Calculated properties

Task: estimate the r²SCAN result for Y4Fe3Al16 in P4/mmm.
Answer: density 3.87 g/cm³, energy above competing phases 44 meV/atom, cohesive energy 4.21 eV/atom and states at Fermi level 0.32 per eV per atom

Task: estimate the r²SCAN+rVV10 result for LiCaAlF6 in P-31c.
Answer: density 3.04 g/cm³, energy above competing phases -15 meV/atom and cohesive energy 5.33 eV/atom
Measurements on it find a density of 2.94 g/cm³ (colquiriite, measured specific gravity).

Task: estimate the r²SCAN result for Ba9Y2Si6O24 in R-3.
Answer: density 5.05 g/cm³, energy above competing phases 5 meV/atom and cohesive energy 6.33 eV/atom

Q: What does r²SCAN+rVV10 give for Sc5AsSe4 in I4/m?
A: The density is 5.06 g/cm³, the energy above competing phases is 13 meV/atom, the cohesive energy is 5.32 eV/atom and the states at Fermi level is 0.58 per eV per atom.

Q: What does r²SCAN+rVV10 give for Tl2Pd3S4 in Fmmm?
A: The density is 7.25 g/cm³, the energy above competing phases is 21 meV/atom and the cohesive energy is 3.81 eV/atom.

Q: What does optB86b-vdW give for SbTe2 in C2/m?
A: The density is 6.24 g/cm³.

Task: estimate the r²SCAN+rVV10 result for Li3Au in Fm-3m.
Answer: density 5.99 g/cm³, energy above competing phases -7 meV/atom, cohesive energy 2.52 eV/atom and states at Fermi level 0.30 per eV per atom

Task: estimate the PBEsol result for η-Nb3Ni2Si.
Answer: density 8.27 g/cm³, energy above competing phases 50 meV/atom and states at Fermi level 0.81 per eV per atom

Task: estimate the r²SCAN+rVV10 result for CrAl15Sb12As4 in R3m.
Answer: density 4.19 g/cm³, energy above competing phases 69 meV/atom and cohesive energy 3.56 eV/atom

Task: estimate the r²SCAN result for Sr2SmSbO6 in P21/c.
Answer: density 6.21 g/cm³ and energy above competing phases -42 meV/atom
When Sr2SmSbO6 (tetragonal) is measured, the density is 6.26 g/cm³.

Task: estimate the r²SCAN+rVV10 result for PdSiS3 in C2/m.
Answer: density 3.70 g/cm³, energy above competing phases 16 meV/atom and cohesive energy 4.32 eV/atom

Q: What does r²SCAN+rVV10 give for La7TeI12 in R-3?
A: The density is 5.32 g/cm³, the energy above competing phases is 34 meV/atom, the cohesive energy is 4.12 eV/atom and the states at Fermi level is 0.14 per eV per atom.

Q: What does r²SCAN give for Nb3NiSi3 in C2/m?
A: The density is 6.89 g/cm³, the energy above competing phases is 42 meV/atom, the cohesive energy is 6.11 eV/atom and the states at Fermi level is 0.49 per eV per atom.

Task: estimate the r²SCAN result for Mn2Pd9Tl in P4/mmm.
Answer: density 11.42 g/cm³, energy above competing phases 12 meV/atom, cohesive energy 4.10 eV/atom and states at Fermi level 0.71 per eV per atom

Task: estimate the r²SCAN result for Sm2Pd5Cu5 in Cmmm.
Answer: density 9.70 g/cm³, energy above competing phases 50 meV/atom and states at Fermi level 0.40 per eV per atom

Task: estimate the r²SCAN+rVV10 result for NaInS2 in R-3m.
Answer: density 4.06 g/cm³, energy above competing phases -81 meV/atom and cohesive energy 3.60 eV/atom